First-principles data

HSE run on ZrSnPtSe5S [Cm] (remark: doubtful: it includes the strain energy of another functional's geometry) finished: ZrSnPtS6–ZrSnPtSe6 mixing energy (Cm endmembers as reference) = 5.545 meV atom⁻¹